At the DFT-PBEsol level, TiB2 (P6/mmm) (on the lattice of ZrB2) shows a wavenumber of the lowest-lying optical phonon at the Brillouin zone centre (negative if imaginary) of 332.6 cm-1.